Simulation summary

fergusonite TbTaO4 was studied in DFT (r2SCAN), where its highest polar longitudinal optical phonon frequency equals 834 1/cm.
Within hybrid DFT (HSE06), In4 O12 Sn3 [#1] is found to have an electronic part of the relative permittivity (εel) of 4.15, a n of 2.04, a birefringence Δn of 0.006, an electronic zero-frequency reflectivity R(0) of 0.117 and an electronic contribution to the polarizability of 28.3 Å³ per formula unit.
Within r2SCAN + SOC, holes in ZnAl2Te3Se [P1] is found to have a Seebeck coefficient α for a doping density of 1e+18/cm³ at room temperature of 449 μV K⁻¹, a Seebeck coefficient α for a doping density of 1e+19/cm³ at room temperature of 261 μV K⁻¹, a Seebeck coefficient α for a doping density of 1e+20/cm³ at room temperature of 126 μV K⁻¹ and a Seebeck coefficient α for a doping density of 1e+21/cm³ at room temperature of 65 μV K⁻¹.
Within DFT (r2SCAN), YbTaO4 [P2/c] is found to have a maximum phonon wavenumber of 822 1/cm, a frequency of the highest longitudinal optical (LO) mode at the Γ point of 822 1/cm, a DOS-weighted average phonon frequency ωav of 360 1/cm, a Debye temperature ΘD based on the mean phonon frequency ⟨ω⟩ of 690 K, a maximum phonon gap of 0 1/cm and a zero-point energy correction of 66.9 meV per atom.
Mn1 P1 Se4 [#12] (300 K) was studied in r2SCAN+rVV10, where its phonon frequency at 50% of cumulative κ_lat (grain size 100 nm) equals 69 1/cm and its phonon frequency at 90% of cumulative κ_lat (grain size 100 nm) equals 146 1/cm.
Within hybrid DFT (HSE06), Ga2SiS [I-42d] is found to have an electronic part of the relative permittivity (εel) of 9.54, a n of 3.09, a birefringence Δn of 0.104, an electronic zero-frequency reflectivity R(0) of 0.261 and an electronic contribution to the polarizability of 15.2 Å³ per formula unit.
Within r2SCAN + SOC, conduction electrons in Bi2 F1 O4 Y1 [#123] is found to have a Seebeck coefficient α for a doping density of 1e+18/cm³ at room temperature of -343 μV K⁻¹, a Seebeck coefficient α for a doping density of 1e+19/cm³ at room temperature of -160 μV K⁻¹ and a Seebeck coefficient α for a doping density of 1e+20/cm³ at room temperature of -45 μV K⁻¹.
LiCaAlN2 [P21/c] was studied in DFT (r2SCAN), where its u_rms(Al) along a at 298 K equals 0.059 Å, its u_rms(Al) along b at 298 K equals 0.061 Å, its rms displacement of Al along c at 298 K equals 0.062 Å, its u_rms(N) along a at 298 K equals 0.068 Å, its u_rms(N) along b at 298 K equals 0.069 Å and its rms displacement of N along c at 298 K equals 0.067 Å.
Within r2SCAN+rVV10 and r2SCAN, B1 F6 In1 Sr1 [#1] is found to have a maximum longitudinal piezoelectric stress coefficient of 0.54 C/m2, a magnitude of dh of 17.9 pC/N, a max. thickness-mode k² of 11.5 %, a maximum thickness-shear electromechanical coupling coefficient k² of 12.5 %, a largest effective transverse piezoelectric coefficient of a clamped film of 0.35 C/m2 and a largest energy harvesting figure of merit e31,f²/ε of 2.2 GPa.
Within DFT (r2SCAN), Al1 Lu1 Si1 [#63] is found to have a phonon energy ħω below which 50% of the resistivity ρ(77 K) arises of 13 meV.
Within r2SCAN+U, Ba2CaCr2O6 [I4/mmm] (at 600 K) is found to have a median group velocity vg of the heat carriers in the most thermally resistive direction of 2.5 km/s and a median relaxation time τ of the heat carriers in the most thermally resistive direction of 7.9 ps.
Within DFT (r2SCAN), Al5 La3 S12 [#230] is found to have a maximum phonon wavenumber of 492 1/cm, a DOS-weighted average phonon frequency ωav of 238 1/cm, a Debye temperature ΘD based on the mean phonon frequency ⟨ω⟩ of 457 K, a maximum phonon gap of 0 1/cm, a zero-point energy correction of 44.3 meV per atom and a mass-specific isochoric heat capacity at 298 K of 0.470 J/g·K.
Ca2 O8 V3 [#173] was studied in r2SCAN+U, where its lattice vibrational free energy at 50 K equals 68 meV per atom, its lattice vibrational free energy at 100 K equals 67 meV per atom, its lattice vibrational free energy at 200 K equals 59 meV per atom, its lattice vibrational free energy at 298 K equals 44 meV per atom, its lattice vibrational free energy at 600 K equals -38 meV per atom and its lattice vibrational free energy at 1000 K equals -202 meV per atom.
Holes in TiSe5 [Cmcm] was studied in HSE06 + SOC, where its Seebeck coefficient α for a doping density of 1e+18/cm³ at room temperature equals 168 μV K⁻¹, its Seebeck coefficient α for a doping density of 1e+19/cm³ at room temperature equals 167 μV K⁻¹ and its Seebeck coefficient α for a doping density of 1e+20/cm³ at room temperature equals 37 μV K⁻¹.
Within r2SCAN+U, Fe3 Ge2 O8 [#14] (300 K) is found to have a grain-interior phonon thermal conductivity parallel to a at 100 nm grain size of 3.8 W/m-K, a single-grain lattice thermal conductivity κl (b axis, 100 nm grain) of 4.4 W/m-K and a c-axis lattice thermal conductivity of a single 100 nm grain of 3.9 W/m-K.
Within HSE06 + SOC, La2 N2 S1 [#15] is found to have an electrical conductivity per relaxation time σ/τ of the undoped material in its most conductive direction at 600 K of 0.00010 ×10¹⁸ per Ω m s, an electrical conductivity per relaxation time σ/τ of the undoped material in its most conductive direction at 900 K of 0.013 ×10¹⁸ per Ω m s, a σ2/τ (undoped, 600 K) of 5.9e-05 ×10¹⁸ per Ω m s, a σ2/τ (undoped, 900 K) of 0.0069 ×10¹⁸ per Ω m s, an undoped electrical conductivity normalised by relaxation time τ (third principal axis, 600 K) of 3e-05 ×10¹⁸ per Ω m s and an undoped electrical conductivity normalised by relaxation time τ (third principal axis, 900 K) of 0.0034 ×10¹⁸ per Ω m s.
Within r2SCAN+rVV10 and r2SCAN, As1 Mg2 P3 Sn2 [#5] is found to have a maximum longitudinal piezoelectric stress coefficient of 0.15 C/m2, a longitudinal d_max of 2.1 pC/N, a largest shear component of the piezoelectric strain tensor of 3.8 pC/N, a magnitude of dh of 0.1 pC/N, a piezoelectric voltage constant g33 maximized over crystal orientation of 21.3 mV m/N and a max. thickness-mode k² of 0.2 %.
O6 Rh1 Sr3 Tb1 [#167] (300 K) was studied in DFT (r2SCAN), where its phonon thermal conductivity equals 5.3 W/m-K, its kL (no isotope scattering) equals 5.3 W/m-K, its lattice thermal conductivity κL for 100 nm grains equals 3.8 W/m-K, its phonon thermal diffusivity equals 2.2 mm²/s, its constant-volume heat capacity equals 2.42 MJ/(m³ K) and its heat-capacity-weighted anharmonic linewidth-to-frequency ratio in percent equals 1.8.
Ca1 F6 Pt1 [#148] was studied in DFT (r2SCAN), where its electronic part of the relative permittivity (εel) equals 2.42, its ε0 − ε∞ equals 2.28, its n equals 1.55, its birefringence Δn equals 0.026, its electronic zero-frequency reflectivity R(0) equals 0.047 and its electronic contribution to the polarizability equals 8.97 Å³ per formula unit.
Hg1 Se4 Sn1 Tl2 [#121] was studied in HSE06 + SOC, where its intrinsic electrical conductivity divided by the relaxation time at 600 K equals 0.00049 ×10¹⁸ per Ω m s and its intrinsic electrical conductivity divided by the relaxation time at 900 K equals 0.018 ×10¹⁸ per Ω m s.
Within DFT (r2SCAN), F3 Yb1 [#62] (600 K) is found to have a frequency at 50% cumulative lattice thermal conductivity of 56 1/cm and a frequency at 90% cumulative lattice thermal conductivity of 184 1/cm.
Within HSE06 + SOC, positive charge carriers (holes) in Ba1 S2 Sn1 [#14] is found to have a (PF/τ)_max (300 K, abs(S) ≥ 100 μV/K) of 5.6 ×10¹⁰ W/(m K² s).
Within hybrid DFT (HSE06), the Na 1s XPS peak of Na4PuO4(OH)3·2H2O [#2] is found to have a binding energy relative to the valence band maximum of 1067.10 eV.
Within DFT (r2SCAN), Bi1 O4 Te1 [#5] is found to have a cell volume per atom of 14.0 Å³ per atom.